CoGaAlO4 (P41) | r2SCAN+U | Bader partial charge averaged over Co sites: 1.38 e | Bader partial charge averaged over Ga sites: 1.94 e | Bader partial charge averaged over Al sites: 2.59 e | Bader partial charge averaged over O sites: -1.48 e
tetragonal Sr2ZnO2Cl2 (I4/mmm, No. 139) | r2SCAN meta-GGA | Bader partial charge averaged over Sr sites: 1.60 e | Bader partial charge averaged over Zn sites: 1.26 e | Bader partial charge averaged over O sites: -1.41 e | Bader partial charge averaged over Cl sites: -0.82 e
Sr3Fe2TcO9 (C2/m) | r2SCAN+U | Bader partial charge averaged over Sr sites: 1.63 e | Bader partial charge averaged over Fe sites: 1.90 e | Bader partial charge averaged over Tc sites: 2.53 e | Bader partial charge averaged over O sites: -1.25 e
monoclinic KGeF3 (P21/m, No. 11) | r2SCAN+rVV10 | Bader partial charge averaged over K sites: 0.90 e | Bader partial charge averaged over Ge sites: 1.45 e | Bader partial charge averaged over F sites: -0.78 e
triclinic Ni2RhS4 (P-1, No. 2) | r2SCAN meta-GGA | Bader partial charge averaged over Ni sites: 0.66 e | Bader partial charge averaged over Rh sites: 0.58 e | Bader partial charge averaged over S sites: -0.48 e
tetragonal SrIrSn3 (I4mm, No. 107) | r2SCAN meta-GGA | Bader partial charge averaged over Sr sites: 1.41 e | Bader partial charge averaged over Ir sites: -1.42 e | Bader partial charge averaged over Sn sites: 0.00 e
monoclinic CsRe6S8Br3 (P21/c, No. 14) | r2SCAN meta-GGA | Bader partial charge averaged over Cs sites: 0.89 e | Bader partial charge averaged over Re sites: 0.99 e | Bader partial charge averaged over S sites: -0.66 e | Bader partial charge averaged over Br sites: -0.53 e
Li4Ra3As4 (Immm) | r2SCAN+rVV10 | Bader partial charge averaged over Li sites: 0.87 e | Bader partial charge averaged over Ra sites: 1.27 e | Bader partial charge averaged over As sites: -1.82 e
monoclinic Y2NiCu (P21/m, No. 11) | r2SCAN meta-GGA | Bader partial charge averaged over Y sites: 1.49 e | Bader partial charge averaged over Ni sites: -1.61 e | Bader partial charge averaged over Cu sites: -1.37 e
cubic Rb2CaPuO6 (Fm-3m, No. 225) | r2SCAN meta-GGA | Bader partial charge averaged over Rb sites: 0.86 e | Bader partial charge averaged over Ca sites: 1.63 e | Bader partial charge averaged over Pu sites: 2.81 e | Bader partial charge averaged over O sites: -1.03 e
tetragonal MgCu4Sb2 (P42/mnm, No. 136) | r2SCAN meta-GGA | Bader partial charge averaged over Mg sites: 1.60 e | Bader partial charge averaged over Cu sites: -0.08 e | Bader partial charge averaged over Sb sites: -0.63 e
orthorhombic Th2Zn2In (Cmmm, No. 65) | r2SCAN meta-GGA | Bader partial charge averaged over Th sites: 1.25 e | Bader partial charge averaged over Zn sites: -0.80 e | Bader partial charge averaged over In sites: -0.90 e